First-principles data

r²SCAN + transition-state theory run on an interstitial N2 molecule in amorphous In-Ga-Zn oxide (In:Ga:Zn = 4:1:1), mean over sites beside voids (remark: a learned potential made the glass; not checked against measurements; a lower hop is often missed; one hop doesn't show how mobile it is) finished: log10 of the lowest-barrier hop's rate per second (charge 0, N2 moves to another place, at 100 °C) = -13.3, log10 of the lowest-barrier hop's rate per second (charge 0, N2 moves to another place, at 250 °C) = -5.9, log10 of the lowest-barrier hop's rate per second (charge 0, N2 moves to another place, at 400 °C) = -1.8
PBEsol ΔSCF on r²SCAN+rVV10 geometries run on clean TiN(100), F atom (bonded to Ti of the surface; one of 3 alike) of reacted SF4 (split into FS (on Ti) and 3 × F (on Ti)), coverage 0.86 per nm² (remark: its lab check passed, but had no case like this; other products may be lower) finished: core-level F 1s binding energy (from the Fermi level, calibrated to one measured line) = 683.85 eV
optB88-vdW//rev-vdW-DF2 run on the reaction Ir(MeCp)(cod)* → Ir(cyclo[CCH2CH2CHCHCH2CH2CH])(MeCp)* + H* on Ir(111) precovered with 5.0 O per nm², 1.61 nm² cell, cod: 1,5-cyclooctadiene (remark: the same calculation in rev-vdW-DF2 missed its lab check on clean surfaces' barriers; an adsorbate's ring lies on the surface, and has nearly left its metal) finished: reverse activation barrier from the separately adsorbed products = 2.47 eV
hybrid DFT (HSE06) run on fluorite ceria, boron-on-oxygen substitution, with the pure elements as reservoirs (remark: an unsure finite-size correction; not checked against measurements) finished: formation energy with Fermi level in mid gap = -2.59 eV, most stable charge with Fermi level in mid gap = 5 e, formation energy with Fermi level at valence band top (charge +5) = -11.66 eV
ωB97M-V/C-PCM//B3LYP-D4 run on aqueous cleavage of the Si-P bond of Si(OH)3-PH2 (a cluster model of phosphorus-doped silicon) by F⁻, 3 further explicit waters, etchant at 1 mol/L, associative path (remark: this method missed its lab check) finished: Gibbs energy of the reactant complex relative to the separated reactants (25 °C) = 2.3 kJ/mol, Gibbs energy of the first transition state relative to the separated reactants (Si-F forms, 25 °C) = 35.1 kJ/mol, Gibbs energy of the first intermediate relative to the separated reactants (adduct, 25 °C) = 18.4 kJ/mol, Gibbs energy of the second transition state relative to the separated reactants (Si-P breaks, 25 °C) = 22.2 kJ/mol, Gibbs energy of the second intermediate relative to the separated reactants (with the bond broken and a new group on the center, 25 °C) = -6.9 kJ/mol, Gibbs energy of the third transition state relative to the separated reactants (H transfer, 25 °C) = 0.8 kJ/mol
PBEsol on r²SCAN geometries run on hexagonal AlTi2N (space group P6_3/mmc, #194), vacancy-mediated migration of palladium, on Al's site, paired with a vacancy of Al (remark: not checked against measurements; activation energies built on it missed their lab check) finished: migration barrier (within the (001) plane) = 0.81 eV, top of the highest hop in which the guest moves (above the lowest guest-vacancy pair) = 0.71 eV
HSE06 + transition-state theory with a kT/h prefactor run on vacant O site near the boundary between non-crystalline La2O3 and non-crystalline SiO2, 6.1 Å into the amorphous La2O3 from interface 1, total charge +2, reaction: H in the O vacancy + H on a nearby anion → the vacancy + H2 (remark: one path at one site in one model; not checked against measurements) finished: log10 of the zero-point-corrected forward rate per second (at 125 °C) = -1.9, log10 of the zero-point-corrected forward rate per second (at 400 °C) = 4.4
HSE06 on r²SCAN+rVV10 geometries run on antipolar o-HfO2 (Pbca) with 9.38% of cation sites occupied by Sc and 9.38% by P, stress-free, one quasi-random Hf26Sc3P3O64 cell (remark: not checked against measurements) finished: energy relative to the polar Pca21 phase = 15.5 meV per formula unit
hybrid DFT (HSE06) run on monoclinic hafnium oxide (space group P2_1/c, #14), pair made of a lutetium-on-hafnium substitution and lithium at an interstitial site, charge +1, spin 1/2, about C1 symmetry, nucleus: Li with 5 O at 1.80 to 2.31 Å, 2 Hf at 2.48 to 2.75 Å and 1 Lu at 2.60 Å, part of the defect, 3.43 Å from the atom with the most spin finished: isotropic ⁷Li hyperfine coupling a = -0.42 MHz, axial ⁷Li hyperfine coupling b (A∥ = a + 2b) = 0.60 MHz, quadrupole coupling eQVzz/h of ⁷Li = 0.29 MHz, field-gradient asymmetry η = 0.19, net spin on the atom (in its Voronoi cell) = 0.000 electrons
r²SCAN+rVV10 with HSE06 band edges run on As2Se3 (space group C2/m), Pd on As's site, on the 4i site with 3 Se neighbours at a mean 2.47 Å, with the pure elements as reservoirs (remark: not checked against measurements) finished: formation energy with Fermi level in mid gap = 0.33 eV, most stable charge with Fermi level in mid gap = -1 e
TASK run on a regular As-As bond with added O near the interface of Al2O3 on As-terminated In0.5Ga0.5As(001), 1.2 Å into the In0.5Ga0.5As from interface 1, the upper As-terminated (001) face of In0.5Ga0.5As against Al2O3 (remark: one site in one model; one charge is only metastable; the passivant doesn't stay bonded at the defect; a nearby site is lower; a lower state of another sort isn't counted; includes a wider rearrangement of the stack; the same calculation in HSE06 missed its lab check) finished: transition level above valence band of In0.5Ga0.5As (0/-1) = 0.89 eV
DFT (r2SCAN) run on A-type lanthanum oxide, pair made of a silicon-on-lanthanum substitution and a strontium-on-lanthanum substitution, charge -2 (remark: such values missed their lab check) finished: initial-state O 1s binding-energy shift from the perfect crystal (one atom 1.2 Å from the defect's centre) = 0.21 eV, initial-state O 1s binding-energy shift from the perfect crystal (one atom 2.5 Å from the defect's centre) = -0.63 eV, initial-state O 1s binding-energy shift from the perfect crystal (one atom 3.0 Å from the defect's centre, the lower in value of 2 sorts there) = -0.19 eV, initial-state O 1s binding-energy shift from the perfect crystal (one atom 3.0 Å from the defect's centre, the higher in value of 2 sorts there) = 0.52 eV, initial-state O 1s binding-energy shift from the perfect crystal (one atom 3.3 Å from the defect's centre) = -0.28 eV, initial-state O 1s binding-energy shift from the perfect crystal (one atom 3.5 Å from the defect's centre) = 0.28 eV